DFT results

formula & symmetry & system & method & remark & result \\
\hline
β-N4Si3 & - & lanthanum substitutional on silicon, charge state -1, off-site La (interstitial–vacancy-like), free-carrier scattering neglected, directionally averaged & r2SCAN + T-matrix and Boltzmann transport & this method missed its lab check on dopants that give free carriers; the defect's scattering is probably a little low; this method makes the pure crystal's conductivity far too high & κ_ph (T = 300 K, n_def = 1 × 10¹⁷ cm⁻³) 204 W/m-K; κ_L at 300 K with 1 × 10¹⁸ defects/cm³ 194 W/m-K; lattice heat conductivity for 1 × 10¹⁹ defects per cubic centimeter at 300 K 143 W/m-K; lattice thermal conductivity at 300 K for a defect concentration of 1 × 10²⁰ cm⁻³ 55.2 W/m-K \\
m-HfO2 & - & vanadium substitutional on hafnium, +1 charge state, 1 × 10²⁰ defects per cm³, excluding scattering by free carriers, isotropic average & PBEsol (partly with r2SCAN force constants) + T-matrix and Boltzmann transport & the same calculation in r2SCAN missed its lab check on dopants that give free carriers; the defect's scattering is probably a little low; the host's anharmonic force constants fit less well than usual & k_L (T = 300 K, boundary scattering length 20 nm) 4.76 W/m-K; k_L (T = 300 K, boundary scattering length 100 nm) 7.24 W/m-K; k_L (T = 300 K, boundary scattering length 1000 nm) 10.0 W/m-K \\
zinc-blende CSi & - & ruthenium substitutional on carbon, neutral, defect concentration 1 × 10²⁰ cm⁻³ & PBEsol (partly with r2SCAN force constants) + T-matrix and Boltzmann transport & the same calculation in r2SCAN missed its lab check; may not be converged in the phonon mesh; from a small supercell, whose images affect the defect strongly & k_L (T = 300 K, boundary scattering length 20 nm) 28.3 W/m-K; k_L (T = 300 K, boundary scattering length 100 nm) 61.5 W/m-K; k_L (T = 300 K, boundary scattering length 1000 nm) 102 W/m-K \\
AlAs & - & silicon substitutional on arsenic, [defect] = 1×10²⁰ cm⁻³, q = -1, ignoring scattering from mobile carriers & HSE06 (partly with r2SCAN force constants) + T-matrix and Boltzmann transport & the same calculation in r2SCAN missed its lab check on dopants that give free carriers & phonon thermal conductivity at 300 K with the defect's mass mismatch but unchanged force constants 64.9 W/m-K \\
wurtzite BeO & P63mc & interstitial H, charge +1, no free-carrier scattering, 1e20 defects/cm³ & r2SCAN + T-matrix and Boltzmann transport & this method missed its lab check on dopants that give free carriers; the defect's scattering is probably a little low; rough, as an atom is too loosely held to be harmonic & lattice thermal conductivity perpendicular to the c axis at 300 K 170 W/m-K; κ_ph(300 K) along c 156 W/m-K \\
ZnInGaO4 & R3m & vacancy on Zn's site, ordered model, charge -2, no free-carrier scattering, 1e20 defects/cm³, averaged over directions & HSE06 (partly with r2SCAN force constants) + T-matrix and Boltzmann transport & the same calculation in r2SCAN missed its lab check on dopants that give free carriers; the defect's scattering is probably a little low; the real, disordered material conducts heat much less well; a lower structure may have been missed; this charge state may not be the stable one & k_L (T = 300 K, boundary scattering length 20 nm) 4.78 W/m-K; k_L (T = 300 K, boundary scattering length 100 nm) 7.79 W/m-K; k_L (T = 300 K, boundary scattering length 1000 nm) 12.9 W/m-K \\
BN & F-43m & vacancy on N's site, charge +1, no free-carrier scattering & r2SCAN + T-matrix and Boltzmann transport & this method missed its lab check on dopants that give free carriers; the defect's scattering is probably a little low; a lower structure may have been missed; this charge state may not be the stable one & κ_ph (T = 300 K, n_def = 1 × 10¹⁷ cm⁻³) 813 W/m-K; κ_L at 300 K with 1 × 10¹⁸ defects/cm³ 798 W/m-K; lattice heat conductivity for 1 × 10¹⁹ defects per cubic centimeter at 300 K 693 W/m-K; lattice thermal conductivity at 300 K for a defect concentration of 1 × 10²⁰ cm⁻³ 399 W/m-K; phononic thermal conductivity at 300 K with 1 × 10²¹ defects per cubic centimetre 163 W/m-K \\
wurtzite GaN & P63mc & Mn on Ga's site, neutral, 4 unpaired electrons, 1e20 defects/cm³ & r2SCAN + T-matrix and Boltzmann transport & this method missed its lab check; leaves out scattering by the defect's spin or reorientation & lattice thermal conductivity perpendicular to the c axis at 300 K 130 W/m-K; κ_ph(300 K) along c 121 W/m-K \\
AlN & - & boron in an interstitial position, +1 charge state, 1 × 10²⁰ defects per cm³, excluding scattering by free carriers, isotropic average & r2SCAN + T-matrix and Boltzmann transport & this method missed its lab check on dopants that give free carriers; the defect's scattering is probably a little low & phonon thermal conductivity at 300 K including only the defect's force-constant perturbation and not its mass 174 W/m-K \\
zinc-blende GeSi & F-43m, No. 216 & nickel substitutional on germanium, ordered structure, neutral charge state, defect concentration 1×10²⁰ cm⁻³ & PBEsol (partly with r2SCAN force constants) + T-matrix and Boltzmann transport & the same calculation in r2SCAN missed its lab check; rough, as its electronic state depends on the k-points; the real, disordered material conducts heat much less well; the force constants are rough & phonon thermal conductivity at 300 K with the defect's mass mismatch but unchanged force constants 103 W/m-K; κ_lat at 300 K with the defect modeled as a pure force-constant perturbation 25.7 W/m-K \\
cubic BP & - & arsenic in an interstitial position, q = -1, no scattering by free electrons or holes & HSE06 (partly with r2SCAN force constants) + T-matrix and Boltzmann transport & the same calculation in r2SCAN missed its lab check on dopants that give free carriers; from a small supercell, whose images affect the defect strongly & κ_ph (T = 300 K, n_def = 1 × 10¹⁷ cm⁻³) 528 W/m-K; κ_L at 300 K with 1 × 10¹⁸ defects/cm³ 479 W/m-K; lattice heat conductivity for 1 × 10¹⁹ defects per cubic centimeter at 300 K 323 W/m-K; lattice thermal conductivity at 300 K for a defect concentration of 1 × 10²⁰ cm⁻³ 140 W/m-K \\
AlSb & - & oxygen in an interstitial position, q = -2, no scattering by free electrons or holes & r2SCAN + T-matrix and Boltzmann transport & this method missed its lab check on dopants that give free carriers; the defect's scattering is probably a little low & κ_ph (T = 300 K, n_def = 1 × 10¹⁷ cm⁻³) 62.4 W/m-K; κ_L at 300 K with 1 × 10¹⁸ defects/cm³ 59.1 W/m-K; lattice heat conductivity for 1 × 10¹⁹ defects per cubic centimeter at 300 K 42.6 W/m-K; lattice thermal conductivity at 300 K for a defect concentration of 1 × 10²⁰ cm⁻³ 18.3 W/m-K; phononic thermal conductivity at 300 K with 1 × 10²¹ defects per cubic centimetre 6.61 W/m-K \\
rutile GeO2 & P42/mnm & N on O's site, charge -1, no free-carrier scattering, 1e20 defects/cm³, averaged over directions & HSE06 (partly with r2SCAN force constants) + T-matrix and Boltzmann transport & the same calculation in r2SCAN missed its lab check on dopants that give free carriers; the defect's scattering is probably a little low & k_L (T = 300 K, boundary scattering length 20 nm) 14.7 W/m-K; k_L (T = 300 K, boundary scattering length 100 nm) 26.6 W/m-K; k_L (T = 300 K, boundary scattering length 1000 nm) 40.8 W/m-K \\
MgO & Fm-3m & B on Mg's site, charge +1, B relaxed off the site, no free-carrier scattering, 1e20 defects/cm³ & r2SCAN + T-matrix and Boltzmann transport & this method missed its lab check on dopants that give free carriers; the defect's scattering is probably a little low & k_L (T = 300 K, boundary scattering length 20 nm) 15.6 W/m-K; k_L (T = 300 K, boundary scattering length 100 nm) 23.9 W/m-K; k_L (T = 300 K, boundary scattering length 1000 nm) 32.3 W/m-K \\
C & Fd-3m & Sn on C's site, neutral & PBEsol (partly with r2SCAN force constants) + T-matrix and Boltzmann transport & the same calculation in r2SCAN missed its lab check; from a small supercell, whose images affect the defect strongly & κ_ph (T = 300 K, n_def = 1 × 10¹⁷ cm⁻³) 2280 W/m-K; κ_L at 300 K with 1 × 10¹⁸ defects/cm³ 2110 W/m-K; lattice heat conductivity for 1 × 10¹⁹ defects per cubic centimeter at 300 K 1430 W/m-K; lattice thermal conductivity at 300 K for a defect concentration of 1 × 10²⁰ cm⁻³ 466 W/m-K \\
rutile O2Sn & - & oxygen vacancies, defect charge q = 0, orientation-averaged & PBEsol (partly with r2SCAN force constants) + T-matrix and Boltzmann transport & the same calculation in r2SCAN missed its lab check; a lower structure may have been missed; this charge state may not be the stable one & κ_ph (T = 300 K, n_def = 1 × 10¹⁷ cm⁻³) 38.3 W/m-K; κ_L at 300 K with 1 × 10¹⁸ defects/cm³ 37.8 W/m-K; lattice heat conductivity for 1 × 10¹⁹ defects per cubic centimeter at 300 K 34.1 W/m-K; lattice thermal conductivity at 300 K for a defect concentration of 1 × 10²⁰ cm⁻³ 22.2 W/m-K; phononic thermal conductivity at 300 K with 1 × 10²¹ defects per cubic centimetre 8.41 W/m-K \\
InP & - & scandium substitutional on indium, electrically neutral & HSE06 (partly with r2SCAN force constants) + T-matrix and Boltzmann transport & the same calculation in r2SCAN missed its lab check & κ_ph (T = 300 K, n_def = 1 × 10¹⁷ cm⁻³) 71.5 W/m-K; κ_L at 300 K with 1 × 10¹⁸ defects/cm³ 70.0 W/m-K; lattice heat conductivity for 1 × 10¹⁹ defects per cubic centimeter at 300 K 58.9 W/m-K; lattice thermal conductivity at 300 K for a defect concentration of 1 × 10²⁰ cm⁻³ 30.3 W/m-K; phononic thermal conductivity at 300 K with 1 × 10²¹ defects per cubic centimetre 11.9 W/m-K \\
alpha-Al2O3 & R-3c, No. 167 & tungsten substitutional on aluminum, +3 charge state, 1 × 10²⁰ defects per cm³, excluding scattering by free carriers, isotropic average & HSE06 (partly with r2SCAN force constants) + T-matrix and Boltzmann transport & the same calculation in r2SCAN missed its lab check on dopants that give free carriers; the defect's scattering is probably a little low & k_L (T = 300 K, boundary scattering length 20 nm) 9.60 W/m-K; k_L (T = 300 K, boundary scattering length 100 nm) 13.8 W/m-K; k_L (T = 300 K, boundary scattering length 1000 nm) 18.7 W/m-K \\
cubic AlP & - & zirconium substitutional on aluminum, [defect] = 1×10²⁰ cm⁻³, q = +1, ignoring scattering from mobile carriers & r2SCAN + T-matrix and Boltzmann transport & this method missed its lab check on dopants that give free carriers & phonon thermal conductivity at 300 K with the defect's mass mismatch but unchanged force constants 53.7 W/m-K \\
wurtzite ZnO & P63mc & Ge on Zn's site, charge +2, no free-carrier scattering, 1e20 defects/cm³, averaged over directions & r2SCAN + T-matrix and Boltzmann transport & this method missed its lab check on dopants that give free carriers; the defect's scattering is probably a little low & k_L (T = 300 K, boundary scattering length 20 nm) 9.39 W/m-K; k_L (T = 300 K, boundary scattering length 100 nm) 17.4 W/m-K; k_L (T = 300 K, boundary scattering length 1000 nm) 27.8 W/m-K \\
AsGa & - & boron substitutional on arsenic, q = -2, no scattering by free electrons or holes & HSE06 (partly with r2SCAN force constants) + T-matrix and Boltzmann transport & the same calculation in r2SCAN missed its lab check on dopants that give free carriers; the defect's scattering is probably a little low & κ_ph (T = 300 K, n_def = 1 × 10¹⁷ cm⁻³) 46.2 W/m-K; κ_L at 300 K with 1 × 10¹⁸ defects/cm³ 45.9 W/m-K; lattice heat conductivity for 1 × 10¹⁹ defects per cubic centimeter at 300 K 44.0 W/m-K; lattice thermal conductivity at 300 K for a defect concentration of 1 × 10²⁰ cm⁻³ 34.2 W/m-K; phononic thermal conductivity at 300 K with 1 × 10²¹ defects per cubic centimetre 17.6 W/m-K \\
Si & - & substitutional fluorine impurity, charge state +1, off-center F, free-carrier scattering neglected & PBEsol (partly with r2SCAN force constants) + T-matrix and Boltzmann transport & the same calculation in r2SCAN missed its lab check on dopants that give free carriers; rough, as it's largely extrapolated to long waves; from a small supercell, whose images affect the defect strongly; rough, as an atom is too loosely held to be harmonic & phononic thermal conductivity at 300 K with 1 × 10²¹ defects per cubic centimetre 11.4 W/m-K \\
cubic AsB & - & iron substitutional on boron, charge state q = 0, spin S = 1/2 & HSE06 (partly with r2SCAN force constants) + T-matrix and Boltzmann transport & the same calculation in r2SCAN missed its lab check; leaves out scattering by the defect's spin or reorientation; rough, as its spin state depends on the k-points & κ_ph (T = 300 K, n_def = 1 × 10¹⁷ cm⁻³) 1570 W/m-K; κ_L at 300 K with 1 × 10¹⁸ defects/cm³ 1200 W/m-K; lattice heat conductivity for 1 × 10¹⁹ defects per cubic centimeter at 300 K 418 W/m-K; lattice thermal conductivity at 300 K for a defect concentration of 1 × 10²⁰ cm⁻³ 73.1 W/m-K \\
corundum-type Ga2O3 & - & tantalum substitutional on gallium, +2 charge state, 1 × 10²⁰ defects per cm³, excluding scattering by free carriers, isotropic average & HSE06 (partly with r2SCAN force constants) + T-matrix and Boltzmann transport & the same calculation in r2SCAN missed its lab check on dopants that give free carriers & phonon thermal conductivity at 300 K with the defect's mass mismatch but unchanged force constants 12.8 W/m-K \\